crystal & space group & case & method & remark & result \\
\hline
TaMoCo6 & P4/mmm & - & DFT-LDA & - & density of states within about 0.2 eV of the Fermi energy 0.919 states/eV per atom \\
BaSn2 & P-3m1 & - & HSE06 hybrid DFT & without LO-TO splitting & highest optical phonon frequency at Γ 160 cm^-1 \\
In2Al3P5 & Imm2 & - & DFT (PBEsol) & - & theoretical lowest direct band-gap energy E_dir 1.530 eV \\
In3Ga2P3As2 & Imm2 & +2% (001) biaxial strain, out-of-plane dimension fixed & r2SCAN meta-GGA & - & strain energy 9.041 meV per atom; average in-plane stress (tensile positive) 2.827 GPa \\
HfNi4 & I4/m & - & HSE06 hybrid DFT & - & theoretical E_gap 0.00 eV \\
TaMo4W & Amm2 & - & HSE06 hybrid DFT & - & density of states within about 0.4 eV of the Fermi energy 0.393 states/eV per atom; largest normal-mode wavenumber at the simulation cell's Brillouin-zone center 260.8 cm^-1; energy relative to the composition-weighted average of Ta5W and Mo5W in their Cmmm forms -97.47 meV per atom \\
Ge5C & I-4m2 & - & GFN1-xTB (tight binding) & - & volume 20.2 Å3/atom \\
Ag2AsS3 & Imm2 & ε_biax = -4.5% in the (100) plane & r2SCAN meta-GGA & - & volume 21.1 Å3/atom \\
Mg2YSi2 & P4/mmm & - & r2SCAN-L & - & density of states within about 0.4 eV of the Fermi energy 0.308 states/eV per atom \\
Zr3GeO8 & I-42m & -1% biaxial strain in the (110) plane & r2SCAN meta-GGA & - & min. optical phonon freq. at Γ (imag. as negative) 133.7 cm^-1; mean electronic dielectric constant ε∞ 4.785; zero-frequency electronic refractive index (directional average) 2.188 \\
NbMo2Se2Te4 & P-6m2 & - & r2SCAN+rVV10 & without LO-TO splitting & highest optical phonon frequency at Γ 291 cm^-1 \\
Cd2HgIn3Sb3S3 & Cm & - & r2SCAN meta-GGA & - & theoretical E_gap 0.00 eV \\